According to r²SCAN+D3(BJ), PdGe2TeS4Se (P1, #1) (using the PdPt2TeS4Se cell parameters) has a ⟨d_NN⟩ of 2.448 Å and a mean distance between the germanium site and the 6 closest atoms of 2.525 Å. At the DFT (PBEsol) level, LaTlOSe2 (Aem2, #39) (using the LaInOSe2 cell parameters) shows a ⟨d_NN⟩ of 2.512 Å and a mean distance between the thallium site and the 6 closest atoms of 2.815 Å. At the DFT (PBEsol) level, hexagonal Gd2O3 (P-3m1) (+3.38% shear strain between [1-100] and [0001]) shows a ⟨d_NN⟩ of 2.291 Å, a shortest Gd–neighbor distance in the first coordination shell of 2.226 Å and a d_max from Gd to its first coordination shell of 2.640 Å. At the r2SCAN meta-GGA level, NaCaAs (F-43m, #216) (using the NaCaP cell parameters) shows a ⟨d_NN⟩ of 2.928 Å and a mean distance between the arsenic site and the 8 closest atoms of 2.928 Å. According to r2SCAN meta-GGA, NaZnSeH (R-3m, #166) ((11-20) plane strained biaxially by +1.5%, remaining dimensions unchanged) has a ⟨d_NN⟩ of 2.117 Å, a shortest Se–neighbor distance in the first coordination shell of 2.493 Å and a d_max from Se to its first coordination shell of 2.503 Å. According to DFT (PBEsol), YIrP2 (I-4m2, #119) (using the YNiP2 cell parameters) has a ⟨d_NN⟩ of 2.358 Å and a mean distance between the iridium site and the 4 closest atoms of 2.229 Å. At the r2SCAN meta-GGA level, K4STe (R-3m, #166) (using the Rb4STe cell parameters) shows a ⟨d_NN⟩ of 3.438 Å and a mean distance between the potassium site and the 10 closest atoms of 3.870 Å. At the r2SCAN meta-GGA level, Ba4Tl3InBi4 (Cm, #8) (using the Ba4Tl3InSb4 cell parameters) shows a ⟨d_NN⟩ of 3.231 Å and a mean distance between the bismuth site and the 7 closest atoms of 3.345 Å. According to r2SCAN meta-GGA, BaAsF (Cmcm) (+2% biaxial strain in the (001) plane, other dimensions held) has a ⟨d_NN⟩ of 2.609 Å, a shortest F–neighbor distance in the first coordination shell of 2.667 Å and a d_max from F to its first coordination shell of 2.704 Å. According to HSE06 hybrid DFT, Sr3PtO4 (I4/mmm, #139) (using the Ba3PtO4 cell parameters) has a ⟨d_NN⟩ of 2.321 Å and an average distance from the Sr site to its first coordination shell of 2.790 Å. According to r2SCAN meta-GGA, HfCuPd3Zn (R3m, #160) (using the HfMn3CuZn cell parameters) has a ⟨d_NN⟩ of 2.480 Å and a mean distance between the palladium site and the 6 closest atoms of 2.373 Å. At the HSE06+D3 level, orthorhombic mercuric oxide (applied [100]–[001] shear of +2.25%) (remark: doubtful: two programs disagree under rVV10) shows a ⟨d_NN⟩ of 2.028 Å, a shortest Hg–neighbor distance in the first coordination shell of 2.025 Å and a d_max from Hg to its first coordination shell of 2.035 Å. According to r2SCAN meta-GGA, LaSc2Ga3 (P4/mmm, #123) ((001) plane strained biaxially by +1.6%, remaining dimensions unchanged) has a ⟨d_NN⟩ of 2.990 Å, a shortest Ga–neighbor distance in the first coordination shell of 2.924 Å and a d_max from Ga to its first coordination shell of 3.524 Å. At the r2SCAN meta-GGA level, MgS2 (Pnnm, #58) (using the MgSe2 cell parameters) shows a ⟨d_NN⟩ of 2.336 Å and a mean distance between the sulfur site and the 4 closest atoms of 2.604 Å. At the r2SCAN meta-GGA level, In2Al5As4Bi3 (R3m, #160) (+1.6% strain along [1-100], no Poisson relaxation) shows a ⟨d_NN⟩ of 2.573 Å, a shortest Al–neighbor distance in the first coordination shell of 2.468 Å and a d_max from Al to its first coordination shell of 2.740 Å. According to r2SCAN meta-GGA, chalcopyrite beryllium silicon nitride (I-42d, #122) ((110) plane strained biaxially by +2%, remaining dimensions unchanged) has a ⟨d_NN⟩ of 1.762 Å, a shortest Si–neighbor distance in the first coordination shell of 1.754 Å and a d_max from Si to its first coordination shell of 1.763 Å. At the r2SCAN meta-GGA level, Mn5Fe (P-62m, #189) (applied [11-20]–[1-100] shear of +2.25%) shows a ⟨d_NN⟩ of 2.420 Å, a shortest Fe–neighbor distance in the first coordination shell of 2.416 Å and a d_max from Fe to its first coordination shell of 2.481 Å. At the HSE06 hybrid DFT level, CdGaSbSe (R3m) (-3% biaxial strain in the (0001) plane, other dimensions held) shows a ⟨d_NN⟩ of 2.524 Å, a shortest Sb–neighbor distance in the first coordination shell of 2.585 Å and a d_max from Sb to its first coordination shell of 2.753 Å. At the DFT (PBEsol) level, BaYB2O6 (R-3, #148) (using the BaScB2O6 cell parameters) shows a ⟨d_NN⟩ of 1.568 Å and a mean distance between the yttrium site and the 6 closest atoms of 2.192 Å. At the HSE06 hybrid DFT level, SnSi3Ge6 (Cm, #8) (applied [010]–[100] shear of +3.38%) shows a ⟨d_NN⟩ of 2.420 Å, a shortest Si–neighbor distance in the first coordination shell of 2.398 Å and a d_max from Si to its first coordination shell of 2.583 Å. At the DFT (PBEsol) level, strontium metavanadate (C2/m, #12) (using the BaV2O6 cell parameters) shows a ⟨d_NN⟩ of 1.813 Å and a mean distance between the strontium site and the 6 closest atoms of 2.561 Å. According to rVV10, VSn2S2Se4 (P3m1, #156) (using the TaSn2S2Se4 cell parameters) has a ⟨d_NN⟩ of 2.637 Å and a mean distance between the vanadium site and the 6 closest atoms of 2.543 Å. According to r2SCAN meta-GGA, InSbF6 (C2/m) (+1.5% shear strain between [100] and [010]) has a ⟨d_NN⟩ of 2.098 Å, a shortest Sb–neighbor distance in the first coordination shell of 2.191 Å and a d_max from Sb to its first coordination shell of 2.200 Å. At the r2SCAN meta-GGA level, lithium monoboride (P63/mmc, #194) (using the IrB cell parameters) shows a ⟨d_NN⟩ of 2.118 Å and a mean distance between the lithium site and the 6 closest atoms of 2.240 Å.